Within MACE-MPA-0 (machine-learned potential), ordered Sn0.5Ge0.5 (space group R-3m) (+1.5% biaxial strain in the (0001) plane) is found to have a strain energy of 3.156 meV atom⁻¹ and an average in-plane stress (σ_xx + σ_yy)/2 (tensile > 0) of 1.098 GPa. Within PET-OMat-S (machine-learned potential), Ti6SeS5 (space group P-6m2) (-1.5% biaxial strain in the (0001) plane) is found to have a strain energy of 4.635 meV atom⁻¹ and an average in-plane stress (σ_xx + σ_yy)/2 (tensile > 0) of -3.483 GPa. Within PET-OMAD-S (machine-learned potential), MgCdSSe (space group P3m1) (-2.4% biaxial strain in the (10-10) plane) is found to have a strain energy of 6.061 meV atom⁻¹ and an average in-plane stress (σ_xx + σ_yy)/2 (tensile > 0) of -1.612 GPa. HgZn2Sn3P6 (space group P-4m2) (+2% biaxial strain in the (110) plane, other dimensions held) was studied in DFT-PBE, where its strain energy equals 7.705 meV atom⁻¹ and its average in-plane stress (σ_xx + σ_yy)/2 (tensile > 0) equals 2.532 GPa.